Task: estimate the BLYP result for a neutral Ir vacancy in La4IrSe2S [P2/m] (32-atom cell, from the pure elements) (remark: doubtful: it includes the strain energy of another functional's geometry).
Answer: E_form 2.31 eV

Task: estimate the LDA+SOC result for a neutral vacant germanium site in Mn2YGe2 [I4/mmm] (25 atoms per supercell).
Answer: density of states within about 0.4 eV of the Fermi energy 0.930 states/eV per atom, M_tot per cell 24.96 μB, maximum local spin moment 2.760 μB and largest magnitude of the atomic orbital moment μL 0.025 μB

Q: What does r²SCAN give for a neutral O interstitial in Mg2WRh3 [P4/mmm] (24-atom cell)?
A: The density of states within about 0.4 eV of the Fermi energy is 0.570 states/eV per atom.

Q: What does LDA give for InBa3O [Pm-3m] (remark: doubtful: it includes the strain energy of another functional's geometry)?
A: The enthalpy of formation is -1.37 eV/atom.